{"formula": "FrLiHgS₂", "sg": "I4̄m2", "case": "+1.5% shear strain between [110] and [001]", "xc": "r2SCAN meta-GGA", "E_strained − E_unstrained [meV per atom]": 0.261, "τ_shear [GPa]": 0.211}
{"formula": "Cd3HgS2Se2", "sg": "R3m", "case": "+3% biaxial strain in the (10-10) plane", "xc": "optB88-vdW", "E_strained − E_unstrained [meV per atom]": 9.978, "average in-plane stress (σxx + σyy)/2 (tensile > 0) [GPa]": 1.873}
{"formula": "BaLa2SnO6", "sg": "R3", "case": "+1.5% uniaxial strain along [0001]", "xc": "r2SCAN+SOC", "E_strained − E_unstrained [meV per atom]": 0.802, "stress along the uniaxial loading direction (positive for tension) [GPa]": 1.024}
{"formula": "Cd4Zn2SeS3Te2", "sg": "C2", "case": "-4.5% biaxial strain in the (001) plane", "xc": "DFT (PBEsol)", "E_strained − E_unstrained [meV per atom]": 20.23, "average in-plane stress (σxx + σyy)/2 (tensile > 0) [GPa]": -2.867}